Relaxed structures from a DFT study of a C vacancy near the interface of SiO2 on the polar faces of 4H-SiC (model 3)

They can include metastable forms and reference structures, such as a clean host or a free molecule. Learned potentials proposed many of the starting structures, and made any amorphous part.

A periodic cell (C90H8O62Si119, charge -1, net moment 1 μB), relaxed in r2SCAN:
279
Lattice="11.0972 0 0 -0.4268 11.089 0 -0.2774 0.1456 26.3739" pbc="T T T"
C 7.995 0.875 0.608
C 4.099 4.519 0.622
C 3.285 7.521 0.583
C 0.006 0.131 0.673
C 4.992 1.564 0.696
C 7.104 3.827 0.659
C 5.442 9.713 0.671
C 1.943 2.214 0.775
C 10.097 3.053 0.751
C 1.132 5.243 0.765
C 9.245 6.054 0.841
C 6.3 6.765 0.807
C 0.325 8.16 0.752
Si 10.052 9.448 0.817
C 2.356 10.435 0.803
Si 9.726 1.276 1.262
Si 6.707 2.096 1.277
Si 3.688 2.779 1.259
Si 8.818 4.294 1.33
Si 5.828 5.029 1.315
Si 2.852 5.772 1.268
Si 5.017 8.006 1.321
C 8.301 9.103 1.325
Si 4.115 10.919 1.253
Si 0.702 3.515 1.35
Si -0.129 6.484 1.392
Si 1.994 8.678 1.359
Si 7.974 7.274 1.495
Si 6.99 10.394 1.486
Si 1.562 0.546 1.6
C 9.635 1.158 3.195
C 6.698 2.075 3.166
C 3.7 2.764 3.177
C 0.718 3.462 3.242
C 8.847 4.204 3.227
C 5.849 4.989 3.209
C 2.901 5.743 3.184
C 5.092 8.018 3.225
C 2.053 8.654 3.249
C 4.106 10.899 3.165
C -0.084 6.422 3.271
C 8.035 7.127 3.348
C 10.181 9.342 3.291
C 1.577 0.519 3.394
Si 6.308 0.286 3.611
Si 8.418 2.467 3.822
Si 5.411 3.264 3.819
Si 2.442 3.996 3.829
Si 4.614 6.251 3.839
Si 3.306 1.043 3.872
Si 0.257 1.73 3.899
Si 10.556 4.709 3.868
Si 7.571 5.424 3.886
Si 1.615 6.937 3.868
Si 9.754 7.66 3.897
Si 3.753 9.178 3.851
Si 0.733 9.847 3.907
Si 8.859 10.428 3.928
Si 6.897 8.464 3.97
C 6.336 0.237 5.632
C 8.44 2.476 5.729
C 5.437 3.228 5.72
C 2.456 3.981 5.737
C 4.591 6.197 5.74
C 3.326 1.022 5.762
C 0.312 1.754 5.784
C 10.568 4.709 5.767
C 7.575 5.425 5.776
C 1.614 6.929 5.769
C 9.726 7.651 5.805
C 6.733 8.377 5.831
C 3.746 9.147 5.753
C 0.768 9.872 5.811
C 8.883 10.606 5.814
Si 6.727 1.973 6.305
Si 4.192 10.868 6.334
Si 1.609 0.518 6.394
Si 9.711 1.246 6.386
Si 3.737 2.747 6.362
Si 0.752 3.482 6.382
Si 8.864 4.201 6.369
Si 5.862 4.952 6.363
Si 2.887 5.701 6.375
Si -0.092 6.433 6.401
Si 8.021 7.151 6.405
Si 5.016 7.91 6.388
Si 2.044 8.649 6.403
Si 10.158 9.374 6.423
Si 7.165 10.117 6.377
C 6.72 1.981 8.212
C 4.173 10.867 8.241
C 1.604 0.526 8.297
C 9.716 1.253 8.27
C 3.732 2.745 8.252
C 0.761 3.483 8.28
C 8.875 4.213 8.255
C 5.859 4.955 8.251
C 2.883 5.697 8.274
C -0.085 6.442 8.298
C 8.019 7.166 8.287
C 5.005 7.905 8.28
C 2.037 8.647 8.303
C 10.151 9.387 8.321
C 7.154 10.117 8.274
Si 7.154 3.718 8.832
Si 8.007 0.755 8.866
Si 5.006 1.507 8.859
Si 2.04 2.253 8.917
Si 10.148 2.972 8.885
Si 4.15 4.461 8.892
Si 1.183 5.208 8.92
Si 9.304 5.945 8.899
Si 6.307 6.684 8.882
Si 3.304 7.412 8.93
Si 8.444 8.888 8.928
Si 5.444 9.633 8.886
Si 2.462 10.377 8.903
Si 10.563 11.117 8.934
Si 0.333 8.166 8.955
C 8 0.747 10.744
C 7.158 3.726 10.704
C 4.992 1.51 10.753
C 2.042 2.263 10.833
C 10.148 2.967 10.768
C 4.142 4.465 10.79
C 1.175 5.215 10.826
C 9.318 5.955 10.788
C 6.313 6.689 10.763
C 3.294 7.408 10.845
C 8.452 8.88 10.849
C 5.438 9.626 10.777
C 2.453 10.383 10.808
C 0.334 8.184 10.881
C 10.553 11.129 10.851
Si 6.718 1.996 11.287
Si 8.877 4.218 11.322
Si 5.871 4.958 11.315
Si 1.603 0.535 11.442
Si 9.664 1.268 11.434
Si 0.738 3.491 11.421
Si 8.02 7.134 11.448
Si 5.019 7.896 11.399
Si 7.15 10.115 11.393
Si 4.165 10.868 11.388
Si 3.758 2.754 11.467
Si 2.869 5.678 11.484
Si -0.087 6.453 11.477
Si 2.047 8.675 11.497
Si 10.145 9.414 11.525
C 6.71 1.979 13.101
C 8.901 4.234 13.148
C 5.852 4.967 13.135
C 1.6 0.571 13.331
C 0.706 3.501 13.305
C 5.023 7.865 13.277
C 7.134 10.092 13.271
C 4.179 10.866 13.273
C 9.608 1.281 13.364
C 2.862 5.661 13.45
C -0.065 6.47 13.402
C 8.023 7.092 13.382
C 2.075 8.707 13.438
C 3.787 2.764 13.453
C 10.148 9.444 13.498
Si 6.31 0.313 13.767
Si 3.355 1.009 13.918
Si 0.234 1.779 13.853
Si 8.277 2.633 13.871
Si 5.641 3.28 13.899
Si 10.51 4.742 13.9
Si 7.531 5.246 13.895
Si 4.63 6.123 13.873
Si 6.734 8.337 13.857
Si 2.386 3.899 14.049
Si 1.648 6.982 14.048
Si 9.711 7.665 14.033
Si 3.847 9.146 13.969
Si 8.768 10.647 14.011
Si 0.802 9.978 14.079
C 7.155 3.707 15.122
O 6.401 0.521 15.385
O 3.417 0.842 15.543
O 0.084 1.86 15.469
O 10.21 4.815 15.535
O 4.852 5.927 15.487
H 9.698 7.632 15.517
O 6.694 8.248 15.485
O 4.212 9.136 15.605
O 8.433 10.683 15.648
O 2.049 3.628 15.688
O 1.778 7.193 15.687
O 1.013 10.233 15.728
H 7.16 3.699 16.207
Si 1.009 2.642 16.532
Si 5.534 8.74 16.503
Si 7.072 11.1 16.451
Si 2.398 0.164 16.598
Si 10.516 4.883 17.119
Si 4.703 6.038 17.082
Si 1.868 6.758 17.244
O 1.698 1.439 17.346
O 6.281 9.945 17.294
O 7.822 1.234 17.432
O 0.01 3.43 17.532
O 0.587 5.882 17.517
O 3.17 5.855 17.502
O 5.19 7.529 17.516
O 5.511 4.863 17.814
O 2.742 10.545 17.813
O 9.329 5.497 18.041
O 1.851 7.859 18.429
Si 7.548 1.667 18.942
O 7.026 3.193 19.044
Si 5.726 4.133 19.238
Si 9.645 6.307 19.444
O 10.528 7.686 19.41
Si 2.582 10.569 19.425
O 6.465 0.696 19.674
O 8.964 1.551 19.712
O 4.46 3.224 19.678
Si 0.929 8.248 19.722
O 1.156 9.863 19.816
O 3.825 9.657 19.931
O 8.194 6.721 19.992
O 3.058 0.979 20.053
O 6.001 5.271 20.349
O 10.453 5.248 20.378
O 5.902 7.938 20.413
Si 3.829 2.209 20.789
Si 6.783 6.629 20.759
Si 4.795 8.955 21.015
O 1.381 7.678 21.181
Si 6.258 0.616 21.298
Si 9.041 1.692 21.315
O 5.006 1.554 21.692
O 9.384 3.205 21.686
O 2.884 3.057 21.78
Si 10.318 4.502 21.807
O 5.583 10.172 21.756
O 10.149 0.721 21.931
O 7.597 1.256 21.936
O 3.872 8.078 21.994
O 2.746 5.699 22.09
O 7.084 6.543 22.345
Si 2.498 7.29 22.297
O 0.643 4.146 22.463
Si 2.246 4.263 22.647
O 9.523 5.481 22.781
O 8.88 9.651 23.088
Si 8.195 6.086 23.422
Si 9.553 11.102 23.371
O 2.113 7.646 23.862
O 0.356 0.163 24.018
O 2.649 4.216 24.226
O 8.774 7.319 24.247
O 8.975 0.761 24.39
Si 8.419 8.857 24.441
O 7.555 5.116 24.511
O 7.298 2.563 24.605
O 5.198 3.991 24.634
O 4.215 9.001 24.625
O 6.294 0.158 24.652
O 4.124 6.356 24.76
O 6.839 8.908 24.805
Si 7.575 1.072 25.133
Si 3.889 4.788 25.131
Si 3.281 7.728 25.052
Si 6.717 3.93 25.189
Si 5.511 9.759 25.238
Si 0.83 0.496 25.516
O 9.382 9.458 25.539
O 1.415 2.043 25.708
O 1.707 10.581 25.745
H 4.703 1.697 25.971
H 9.858 3.198 26.025
H 0.8 5.375 26.04
H 0.192 8.139 26.048
H 8.97 6.246 26.125
H 6.127 6.918 26.091

A periodic cell (C90H8O62Si119, charge -2), relaxed in r2SCAN:
279
Lattice="11.0972 0 0 -0.4268 11.089 0 -0.2774 0.1456 26.3739" pbc="T T T"
C 7.984 0.881 0.603
C 4.092 4.514 0.626
C 3.275 7.52 0.582
C -0.007 0.125 0.678
C 4.983 1.561 0.701
C 7.097 3.821 0.663
C 5.413 9.714 0.656
C 1.936 2.207 0.785
C 10.091 3.051 0.752
C 1.128 5.238 0.77
C 9.237 6.054 0.847
C 6.292 6.76 0.81
C 0.314 8.156 0.762
Si 10.018 9.435 0.844
C 2.344 10.432 0.812
Si 9.715 1.271 1.261
Si 6.701 2.085 1.284
Si 3.682 2.773 1.265
Si 8.814 4.296 1.332
Si 5.827 5.031 1.317
Si 2.847 5.771 1.269
Si 5.016 8.008 1.316
C 8.26 9.094 1.263
Si 4.106 10.914 1.258
Si 0.696 3.51 1.354
Si -0.136 6.48 1.396
Si 1.981 8.677 1.367
Si 7.019 10.338 1.405
Si 7.972 7.31 1.491
Si 1.547 0.536 1.61
C 9.628 1.144 3.187
C 6.692 2.07 3.172
C 3.7 2.764 3.182
C 0.717 3.455 3.246
C 8.847 4.193 3.23
C 5.853 4.988 3.211
C 2.907 5.744 3.186
C 5.108 8.028 3.218
C 4.099 10.903 3.17
C -0.075 6.411 3.275
C 8.049 7.113 3.349
C 2.067 8.65 3.257
C 10.231 9.335 3.304
C 1.577 0.516 3.404
Si 6.322 0.26 3.617
Si 8.414 2.453 3.815
Si 5.414 3.263 3.817
Si 2.443 3.995 3.827
Si 4.626 6.261 3.832
Si 3.764 9.181 3.846
Si 3.306 1.041 3.872
Si 0.249 1.717 3.895
Si 10.556 4.703 3.866
Si 7.579 5.425 3.883
Si 1.62 6.937 3.867
Si 9.769 7.665 3.887
Si 6.946 8.502 3.928
Si 0.746 9.84 3.926
Si 8.843 10.375 3.867
C 6.328 0.246 5.655
C 8.438 2.473 5.729
C 5.438 3.23 5.724
C 2.458 3.982 5.739
C 4.596 6.2 5.739
C 3.327 1.025 5.766
C 0.312 1.751 5.786
C 10.569 4.707 5.769
C 7.577 5.423 5.779
C 1.618 6.93 5.772
C 9.732 7.648 5.804
C 6.742 8.385 5.811
C 3.753 9.15 5.754
C 0.784 9.876 5.829
C 8.882 10.601 5.79
Si 6.725 1.972 6.304
Si 4.196 10.872 6.335
Si 1.613 0.519 6.394
Si 9.709 1.235 6.371
Si 3.739 2.748 6.358
Si 0.752 3.48 6.376
Si 8.864 4.197 6.363
Si 5.866 4.953 6.357
Si 2.892 5.703 6.369
Si -0.09 6.434 6.394
Si 8.024 7.156 6.388
Si 5.029 7.916 6.372
Si 2.053 8.652 6.403
Si 10.16 9.378 6.403
Si 7.169 10.121 6.363
C 6.722 1.984 8.218
C 4.173 10.868 8.248
C 1.607 0.529 8.303
C 9.718 1.251 8.266
C 3.734 2.746 8.254
C 0.764 3.483 8.281
C 8.877 4.212 8.255
C 5.861 4.957 8.252
C 2.887 5.698 8.275
C -0.081 6.441 8.298
C 8.022 7.167 8.281
C 5.011 7.907 8.275
C 2.043 8.646 8.308
C 10.153 9.387 8.316
C 7.157 10.118 8.272
Si 7.157 3.719 8.829
Si 8.009 0.754 8.859
Si 5.008 1.508 8.857
Si 2.042 2.254 8.915
Si 10.15 2.97 8.877
Si 4.154 4.462 8.888
Si 1.186 5.209 8.914
Si 9.306 5.947 8.89
Si 6.311 6.686 8.874
Si 3.311 7.413 8.924
Si 0.335 8.168 8.946
Si 8.448 8.889 8.918
Si 5.448 9.634 8.88
Si 2.464 10.377 8.902
Si 10.564 11.116 8.926
C 8.002 0.748 10.743
C 7.161 3.728 10.705
C 4.995 1.51 10.755
C 2.045 2.264 10.835
C 10.15 2.967 10.767
C 4.145 4.465 10.791
C 1.178 5.215 10.825
C 9.32 5.955 10.785
C 6.316 6.69 10.762
C 3.298 7.408 10.845
C 8.455 8.881 10.847
C 5.44 9.627 10.777
C 2.454 10.383 10.811
C 0.337 8.184 10.88
C 10.556 11.129 10.851
Si 6.721 1.997 11.283
Si 8.88 4.219 11.316
Si 5.874 4.96 11.311
Si 1.605 0.535 11.438
Si 9.667 1.268 11.428
Si 0.74 3.491 11.417
Si 8.024 7.135 11.441
Si 5.023 7.897 11.395
Si 7.153 10.115 11.387
Si 4.168 10.868 11.385
Si 3.76 2.755 11.463
Si 2.872 5.679 11.479
Si -0.085 6.454 11.47
Si 2.049 8.675 11.492
Si 10.148 9.414 11.519
C 6.713 1.979 13.1
C 8.904 4.234 13.146
C 5.855 4.968 13.134
C 1.602 0.572 13.331
C 0.708 3.501 13.305
C 5.026 7.866 13.276
C 7.136 10.093 13.27
C 4.182 10.866 13.273
C 9.611 1.282 13.363
C -0.063 6.47 13.4
C 8.025 7.092 13.38
C 2.078 8.707 13.438
C 3.79 2.765 13.454
C 2.865 5.661 13.45
C 10.15 9.444 13.498
Si 6.313 0.313 13.764
Si 0.236 1.779 13.85
Si 3.357 1.009 13.915
Si 8.281 2.634 13.867
Si 5.644 3.281 13.896
Si 10.512 4.743 13.896
Si 7.534 5.247 13.891
Si 4.633 6.123 13.869
Si 6.738 8.337 13.852
Si 2.388 3.9 14.047
Si 1.65 6.982 14.045
Si 9.714 7.666 14.029
Si 3.85 9.146 13.965
Si 8.771 10.648 14.008
Si 0.803 9.978 14.075
C 7.159 3.708 15.12
O 6.402 0.522 15.384
O 3.419 0.842 15.543
O 0.085 1.859 15.467
O 10.215 4.816 15.534
O 4.854 5.928 15.486
H 9.701 7.631 15.514
O 6.699 8.248 15.483
O 4.214 9.134 15.605
O 8.435 10.686 15.648
O 2.05 3.628 15.688
O 1.776 7.191 15.687
O 1.013 10.233 15.727
H 7.164 3.699 16.206
Si 7.073 11.101 16.449
Si 1.01 2.642 16.529
Si 5.537 8.739 16.5
Si 2.399 0.164 16.595
Si 10.519 4.881 17.118
Si 4.707 6.038 17.08
Si 1.869 6.758 17.242
O 1.699 1.438 17.345
O 6.284 9.944 17.292
O 7.819 1.234 17.436
O 0.009 3.427 17.531
O 0.594 5.874 17.52
O 3.174 5.859 17.503
O 5.197 7.528 17.514
O 5.512 4.861 17.813
O 2.741 10.544 17.811
O 9.333 5.497 18.04
O 1.849 7.859 18.427
Si 7.545 1.664 18.948
O 7.026 3.192 19.046
Si 5.726 4.133 19.24
Si 9.644 6.305 19.446
O 10.527 7.683 19.407
Si 2.581 10.568 19.423
O 6.455 0.697 19.674
O 8.96 1.542 19.716
O 4.458 3.224 19.678
Si 0.928 8.246 19.723
O 1.154 9.862 19.812
O 3.822 9.655 19.928
O 3.055 0.98 20.047
O 8.19 6.721 19.984
O 5.999 5.274 20.346
O 10.448 5.246 20.381
O 5.903 7.94 20.408
Si 3.822 2.21 20.789
Si 6.782 6.632 20.763
Si 4.792 8.952 21.015
O 1.38 7.676 21.178
Si 6.25 0.617 21.302
Si 9.039 1.683 21.322
O 4.996 1.554 21.691
O 9.384 3.199 21.678
O 2.872 3.058 21.771
Si 10.309 4.5 21.812
O 5.575 10.173 21.752
O 10.141 0.708 21.934
O 7.587 1.263 21.932
O 3.868 8.067 21.981
O 2.736 5.695 22.086
O 7.082 6.545 22.344
Si 2.494 7.286 22.302
O 0.635 4.146 22.465
Si 2.239 4.261 22.653
O 9.509 5.48 22.777
O 8.885 9.64 23.087
Si 8.186 6.09 23.434
Si 9.551 11.089 23.385
O 2.107 7.647 23.858
O 0.357 0.185 24.015
O 2.645 4.207 24.225
O 8.771 7.316 24.255
O 8.959 0.76 24.379
O 7.541 5.11 24.505
Si 8.425 8.861 24.46
O 6.284 0.158 24.646
O 7.287 2.562 24.596
O 5.19 3.99 24.634
O 4.213 8.989 24.608
O 6.828 8.911 24.749
O 4.105 6.349 24.754
Si 7.564 1.072 25.136
Si 3.882 4.783 25.141
Si 3.274 7.728 25.059
Si 6.709 3.924 25.196
Si 5.509 9.752 25.231
Si 0.816 0.487 25.529
O 9.436 9.464 25.513
O 1.411 2.034 25.717
O 1.697 10.572 25.75
H 4.697 1.694 25.976
H 9.856 3.198 26.027
H 0.797 5.369 26.045
H 8.974 6.243 26.131
H 6.128 6.916 26.095
H 0.182 8.137 26.058

A periodic cell (C90H8O62Si119, charge +1, net moment 1 μB), relaxed in r2SCAN:
279
Lattice="11.0972 0 0 -0.4268 11.089 0 -0.2774 0.1456 26.3739" pbc="T T T"
C 3.328 7.459 0.543
C 0.094 0.104 0.637
C 4.126 4.475 0.611
C 8.051 0.738 0.659
C 5.035 1.523 0.71
C 10.139 3.022 0.71
C 7.138 3.745 0.68
C 1.161 5.212 0.721
C 6.297 6.691 0.742
C 0.429 8.127 0.697
C 5.49 9.641 0.677
C 2 2.216 0.785
C 9.289 5.989 0.81
C 2.433 10.414 0.795
Si 10.331 9.449 1.097
Si 9.793 1.264 1.243
Si 2.876 5.726 1.248
Si 6.739 2.01 1.321
Si 3.737 2.754 1.277
Si 0.738 3.503 1.342
Si 8.847 4.23 1.329
Si 5.837 4.947 1.31
Si -0.084 6.451 1.345
Si 5.011 7.928 1.293
Si 2.088 8.641 1.316
Si 4.184 10.896 1.29
Si 7.944 7.076 1.437
Si 7.071 10.203 1.415
Si 1.649 0.551 1.588
C 10.119 9.4 3.061
C 9.734 1.268 3.162
C 6.728 2.008 3.198
C 3.725 2.751 3.182
C 0.744 3.497 3.224
C 8.852 4.224 3.211
C 5.853 4.965 3.192
C 2.883 5.722 3.159
C -0.097 6.453 3.22
C 5.005 7.93 3.183
C 2.042 8.656 3.205
C 7.153 10.148 3.245
C 4.162 10.881 3.193
C 7.992 7.191 3.257
C 1.604 0.532 3.372
Si 8.443 2.493 3.831
Si 5.433 3.242 3.833
Si 2.456 3.996 3.829
Si 4.576 6.204 3.829
Si 1.61 6.937 3.847
Si 9.723 7.692 3.823
Si 0.737 9.865 3.848
Si 8.884 10.638 3.811
Si 6.284 0.298 3.856
Si 3.332 1.035 3.885
Si 0.309 1.786 3.888
Si 10.564 4.731 3.855
Si 7.563 5.436 3.857
Si 6.702 8.418 3.862
Si 3.733 9.161 3.85
C 6.294 0.285 5.736
C 8.435 2.498 5.722
C 5.439 3.245 5.72
C 2.457 3.993 5.725
C 10.566 4.735 5.741
C 7.57 5.46 5.736
C 4.581 6.207 5.719
C 1.606 6.942 5.736
C 9.714 7.695 5.721
C 6.709 8.418 5.737
C 3.729 9.163 5.738
C 0.735 9.883 5.744
C 8.87 10.63 5.713
C 3.318 1.032 5.76
C 0.315 1.78 5.762
Si 1.596 0.536 6.379
Si 9.711 1.269 6.366
Si 6.721 2.013 6.352
Si 3.733 2.763 6.368
Si 0.752 3.506 6.378
Si 8.862 4.23 6.358
Si 5.856 4.973 6.356
Si 2.879 5.714 6.37
Si -0.102 6.462 6.37
Si 8.004 7.193 6.356
Si 5.001 7.927 6.371
Si 2.024 8.662 6.383
Si 10.135 9.405 6.387
Si 7.156 10.139 6.359
Si 4.161 10.883 6.38
C 9.71 1.268 8.24
C 6.716 2.011 8.226
C 3.726 2.764 8.242
C 8.865 4.238 8.231
C 5.854 4.978 8.232
C 8.01 7.196 8.236
C 7.155 10.133 8.242
C 1.595 0.539 8.273
C 0.753 3.505 8.261
C 2.874 5.718 8.255
C -0.099 6.47 8.259
C 5.002 7.926 8.251
C 2.023 8.67 8.273
C 10.138 9.411 8.277
C 4.156 10.883 8.255
Si 7.149 3.746 8.836
Si 8.003 0.774 8.859
Si 4.997 1.529 8.869
Si 2.031 2.271 8.909
Si 10.139 2.992 8.87
Si 4.143 4.482 8.887
Si 1.171 5.233 8.906
Si 9.293 5.972 8.877
Si 6.302 6.706 8.866
Si 3.296 7.434 8.915
Si 0.32 8.19 8.935
Si 8.438 8.908 8.913
Si 5.44 9.65 8.88
Si 2.448 10.394 8.907
Si 10.555 11.136 8.92
C 7.995 0.764 10.727
C 4.986 1.53 10.748
C 10.139 2.986 10.746
C 7.153 3.751 10.695
C 6.309 6.711 10.741
C 2.034 2.282 10.816
C 4.136 4.485 10.777
C 1.167 5.238 10.805
C 9.309 5.979 10.76
C 3.289 7.431 10.824
C 8.446 8.901 10.825
C 5.436 9.645 10.762
C 2.445 10.401 10.799
C 10.547 11.147 10.829
C 0.326 8.206 10.855
Si 6.714 2.017 11.282
Si 8.872 4.242 11.311
Si 5.865 4.982 11.309
Si 1.596 0.554 11.435
Si 9.658 1.287 11.425
Si 0.73 3.511 11.409
Si 8.014 7.155 11.438
Si 5.014 7.915 11.392
Si 7.146 10.134 11.388
Si 4.162 10.887 11.386
Si 3.751 2.774 11.465
Si 2.863 5.7 11.476
Si -0.095 6.475 11.464
Si 2.039 8.694 11.489
Si 10.138 9.434 11.514
C 6.708 1.999 13.09
C 8.898 4.256 13.132
C 5.847 4.988 13.124
C 1.595 0.59 13.316
C 9.604 1.302 13.348
C 0.7 3.521 13.289
C 5.018 7.882 13.267
C 7.13 10.113 13.263
C 4.179 10.885 13.265
C 3.782 2.782 13.442
C 2.859 5.679 13.438
C -0.071 6.49 13.384
C 8.017 7.113 13.365
C 2.07 8.724 13.422
C 10.141 9.464 13.479
Si 6.31 0.337 13.77
Si 0.23 1.798 13.841
Si 3.35 1.025 13.913
Si 8.275 2.655 13.86
Si 5.639 3.301 13.89
Si 10.504 4.762 13.892
Si 7.527 5.266 13.885
Si 4.628 6.139 13.877
Si 6.73 8.357 13.851
Si 2.38 3.916 14.041
Si 1.643 7 14.038
Si 9.706 7.686 14.02
Si 3.843 9.166 13.96
Si 8.764 10.67 14.007
Si 0.795 9.995 14.066
C 7.154 3.729 15.11
O 6.419 0.566 15.386
O 3.412 0.845 15.535
O 0.081 1.873 15.454
O 10.198 4.83 15.524
O 4.864 5.93 15.491
H 9.693 7.653 15.502
O 6.689 8.266 15.477
O 4.209 9.16 15.591
O 8.434 10.713 15.642
O 2.044 3.638 15.674
O 1.774 7.205 15.674
O 1.002 10.244 15.71
H 7.159 3.723 16.196
Si 1.008 2.649 16.521
Si 5.529 8.765 16.496
Si 7.08 11.13 16.461
Si 2.389 0.167 16.589
Si 10.508 4.884 17.111
Si 4.706 6.058 17.09
Si 1.864 6.756 17.228
O 1.696 1.445 17.335
O 6.276 9.971 17.285
O 7.847 1.237 17.478
O 0.006 3.433 17.52
O 0.578 5.887 17.499
O 3.167 5.854 17.483
O 5.174 7.558 17.509
O 2.714 10.528 17.806
O 5.522 4.919 17.875
O 9.326 5.475 18.056
O 1.849 7.849 18.424
Si 7.557 1.687 18.981
O 7.029 3.211 19.076
Si 5.732 4.157 19.284
Si 2.571 10.553 19.418
Si 9.627 6.256 19.472
O 10.543 7.612 19.458
O 6.471 0.715 19.711
O 4.462 3.24 19.708
Si 0.936 8.21 19.725
O 8.954 1.579 19.799
O 1.162 9.826 19.845
O 3.833 9.664 19.931
O 3.045 0.971 20.031
O 8.188 6.716 20.016
O 10.347 5.145 20.428
O 6.021 5.261 20.44
O 5.905 7.938 20.436
Si 3.804 2.2 20.775
Si 6.791 6.64 20.803
Si 4.798 8.966 21.016
O 1.401 7.62 21.179
Si 6.228 0.63 21.324
Si 9.018 1.612 21.404
O 4.957 1.542 21.711
O 2.827 3.025 21.763
O 5.581 10.178 21.779
O 9.539 3.04 21.903
Si 10.305 4.457 21.885
O 9.971 0.429 21.964
O 7.541 1.287 22.013
O 3.877 8.097 22.012
O 2.843 5.671 22.076
Si 2.534 7.251 22.27
O 7.127 6.638 22.402
O 0.663 4.25 22.526
Si 2.27 4.262 22.63
O 9.483 5.442 22.851
Si 8.176 6.087 23.489
Si 9.635 11.027 23.48
O 9.344 9.456 23.679
O 2.142 7.561 23.858
O 0.437 0.337 24.002
O 2.68 4.189 24.213
O 8.978 0.583 24.486
O 7.475 5.077 24.511
O 8.731 7.218 24.499
O 4.215 8.959 24.628
O 6.254 0.161 24.698
O 7.413 2.505 24.674
O 5.207 3.843 24.672
O 4.202 6.29 24.751
Si 8.439 8.75 24.818
O 6.84 8.934 24.768
Si 3.32 7.645 25.012
Si 3.924 4.72 25.109
Si 7.584 0.996 25.168
Si 6.733 3.85 25.201
Si 5.492 9.737 25.213
Si 0.946 0.554 25.498
O 1.476 2.098 25.721
O 1.813 10.632 25.73
H 4.741 1.662 25.986
H 9.897 3.213 25.986
H 0.833 5.336 25.996
H 6.085 6.817 26.025
H 0.224 8.194 25.977
H 8.991 6.141 26.096
O 8.819 9.174 26.371
